Simulation summary

| Formula | Space group | Method | Plasma energy ħω_p [eV] | RMS Fermi velocity [×10⁵ m/s] | ρλ [×10⁻¹⁶ Ω m²] | Minimum unscreened plasma frequency [eV] | max. plasma freq. [eV] | Best-axis ρλ [×10⁻¹⁶ Ω m²] |
|---|---|---|---|---|---|---|---|---|
| Ba<sub>3</sub>SrPt | C2/m | r2SCAN+rVV10 | 1.81 | 3.20 | 50.9 | 1.54 | 2.09 | 38.4 |